According to DD-r2SCANH, zircon-type ScPO4 (I41/amd) has an excess of the least direct gap over the band gap by DD-r2SCANH of 0.29 eV.

At the DD-r2SCANH with spin-orbit coupling level, Na<sub>3</sub>AgPd<sub>2</sub>Te<sub>4</sub> (Pmn2<sub>1</sub>, No. 31) shows an excess of the least direct gap over the band gap by DD-r2SCANH of 0.41 eV.

According to DD-r2SCANH, CaC<sub>2</sub> (P2/m, No. 10) has an excess of the least direct gap over the band gap by DD-r2SCANH of 0.03 eV.

According to DD-r2SCANH with spin-orbit coupling, monazite-type CaSeO<sub>4</sub> (P2<sub>1</sub>/c, No. 14) has an excess of the least direct gap over the band gap by DD-r2SCANH of 0.00 eV.

At the DD-r2SCANH level, calcio-olivine (Ca<sub>2</sub>SiO<sub>4</sub>) shows an excess of the least direct gap over the band gap by DD-r2SCANH of 0.13 eV.

According to DD-r2SCANH, AlPO4 (P21) has an excess of the least direct gap over the band gap by DD-r2SCANH of 0.00 eV.

At the DD-r2SCANH with spin-orbit coupling level, GeS2 (P6222) shows an excess of the least direct gap over the band gap by DD-r2SCANH of 0.09 eV.

At the DD-r2SCANH level, PON (P1, No. 1) shows an excess of the least direct gap over the band gap by DD-r2SCANH of 0.07 eV.

At the DD-r2SCANH with spin-orbit coupling level, LuB3O6 (Pca21) shows an excess of the least direct gap over the band gap by DD-r2SCANH of 0.14 eV.

According to DD-r2SCANH, Si<sub>3</sub>P<sub>2</sub>H<sub>6</sub> (I2<sub>1</sub>3, No. 199) has an excess of the least direct gap over the band gap by DD-r2SCANH of 0.07 eV.

At the DD-r2SCANH with spin-orbit coupling level, LiWSbO<sub>6</sub> (P312, No. 149) shows an excess of the least direct gap over the band gap by DD-r2SCANH of 0.13 eV.

According to DD-r2SCANH with spin-orbit coupling, Na<sub>3</sub>Ba<sub>3</sub>GaAs<sub>4</sub> (P6<sub>3</sub>mc, No. 186) has an excess of the least direct gap over the band gap by DD-r2SCANH of 0.00 eV.

According to DD-r2SCANH, AlF3 (Cmcm) has an excess of the least direct gap over the band gap by DD-r2SCANH of 0.00 eV.

At the DD-r2SCANH with spin-orbit coupling level, Li<sub>2</sub>MgCdHfO<sub>5</sub> (C2, No. 5) shows an excess of the least direct gap over the band gap by DD-r2SCANH of 0.00 eV.

At the DD-r2SCANH with spin-orbit coupling level, BeGeO<sub>3</sub> (R-3c, No. 167) shows an excess of the least direct gap over the band gap by DD-r2SCANH of 0.00 eV.

According to DD-r2SCANH with spin-orbit coupling, VAsO<sub>5</sub> (P1, No. 1) has an excess of the least direct gap over the band gap by DD-r2SCANH of 0.06 eV.